Calculated properties

| Formula | System | Method | Remark | Result |
|---|---|---|---|---|
| substrate-free HfO2 film 4 cation layers thick, cut parallel to the (100) plane of the cubic Fm-3m crystal | clean surface | r2SCAN+rVV10 | not checked against measurements; the film left that phase as it relaxed, and what it became depends on the search | spacing between cation layers 1 and 2 (counted from the surface, mean of both faces) 2.677 Å; spacing between cation layers 2 and 3 (counted from the surface, mean of both faces) 2.680 Å |
| a free-standing (101) film of 8 cation layers cut from polar orthorhombic (Pca21) ZrO2 | polar axis c, 1×2 cell, with 3 × (F⁻ added on the positive face and O replaced by F on the negative face) per 74 Å² cell | r2SCAN+rVV10 | not checked against measurements | spacing between cation layers 1 and 2 (counted from the polarization's positive face) 1.625 Å; spacing between cation layers 2 and 3 (counted from the polarization's positive face) 1.897 Å; spacing between cation layers 3 and 4 (counted from the polarization's positive face) 1.756 Å; spacing between cation layers 4 and 5 (counted from the polarization's positive face) 1.857 Å; spacing between cation layers 5 and 6 (counted from the polarization's positive face) 1.788 Å; spacing between cation layers 6 and 7 (counted from the polarization's positive face) 1.892 Å |
| a free-standing (110) film of 8 cation layers cut from polar orthorhombic (Pca21) Hf0.5Zr0.5O2 | polar axis c, Hf and Zr in alternate planes, at +1.5% biaxial strain, bare | r2SCAN+rVV10 | not checked against measurements | spacing between cation layers 1 and 2 (counted from the surface, mean of both faces) 1.250 Å; spacing between cation layers 2 and 3 (counted from the surface, mean of both faces) 2.236 Å; spacing between cation layers 3 and 4 (counted from the surface, mean of both faces) 1.445 Å; spacing between cation layers 4 and 5 (counted from the surface, mean of both faces) 2.137 Å |